Crystal & Space group & System & Theory & Result & expt. \\
\hline
Pt2NiCuAl6 & P3m1 & neutral Pt interstitial, 30-atom cell & HLE17 & N(E) within ~0.4 eV of E$_{F}$ 0.218 states/eV per atom & - \\
Ir$_{3}$Pt & P4/mmm, No. 123 & iron on the platinum site (Fe$_\text{Pt}$), 1 in 8 & BEEF-vdW & N(E) within ~0.4 eV of E$_{F}$ 1.126 states/eV per atom; spin polarisation in the vicinity of the Fermi level 0.78 %; net spin magnetic moment per cell 3.561 μ_B; maximum local spin moment 3.024 μ_B & - \\
BaSr$_{3}$Ir$_{2}$O$_{9}$ & P$\bar{3}$m1, No. 164 & - & PBEsol & N(E) within ~0.4 eV of E$_{F}$ 0.464 states/eV per atom; spin polarisation in the vicinity of the Fermi level -13.31 %; maximum local spin moment 1.088 μ_B & - \\
Nb$_{2}$MoVS$_{8}$ & P$\bar{6}$m2, No. 187 & - & vdW-DF-cx & N(E) within ~0.4 eV of E$_{F}$ 0.511 states/eV per atom; spin polarisation in the vicinity of the Fermi level -3.85 %; maximum local spin moment 0.740 μ_B & - \\
Zr$_{7}$SnNb$_{2}$C$_{4}$N$_{6}$ & Cm, No. 8 & far pair & HSE06 & N(E) within ~0.4 eV of E$_{F}$ 0.231 states/eV per atom & - \\
In$_{2}$ZnN & Cmcm, No. 63 & - & PBEsol & N(E) within ~0.4 eV of E$_{F}$ 0.241 states/eV per atom & - \\
Fe$_{5}$Co$_{3}$B$_{4}$ & Cm, No. 8 & neutral boron monovacancy (V$_\text{B}$) (next to 2 B, 1 Co and 7 Fe), 36-atom cell & r²SCAN+rVV10 & N(E) within ~0.4 eV of E$_{F}$ 0.553 states/eV per atom; spin polarisation in the vicinity of the Fermi level -48.71 %; net spin magnetic moment per cell 48.33 μ_B; maximum local spin moment 2.769 μ_B & - \\
L12 FePd$_{3}$ & - & - & mBEEF & N(E) within ~0.4 eV of E$_{F}$ 0.753 states/eV per atom; spin polarisation in the vicinity of the Fermi level -47.75 %; maximum local spin moment 3.514 μ_B & ordered moment 3 μB (for Fe, atomically ordered, neutron diffraction) \\
Pt$_{9}$Pd$_{2}$Sb & P4/mmm, No. 123 & gold on the palladium site (Au$_\text{Pd}$), 1 in 8 & r²SCAN-L & N(E) within ~0.4 eV of E$_{F}$ 1.181 states/eV per atom & - \\
Nb$_{3}$Se$_{4}$ & P6$_{3}$/m, No. 176 & lutetium on the niobium site (Lu$_\text{Nb}$), 1 in 12 & HSEsol & N(E) within ~0.4 eV of E$_{F}$ 0.192 states/eV per atom & - \\
ordered WGe$_{0.5}$Si$_{1.5}$ & P2$_{1}$/m, No. 11 & antimony on the germanium site (Sb$_\text{Ge}$), 1 in 4 & PBEsol & N(E) within ~0.4 eV of E$_{F}$ 0.191 states/eV per atom & - \\
MgRuO$_{4}$ & P2$_{1}$/c, No. 14 & - & r2SCAN & N(E) within ~0.4 eV of E$_{F}$ 0.642 states/eV per atom & - \\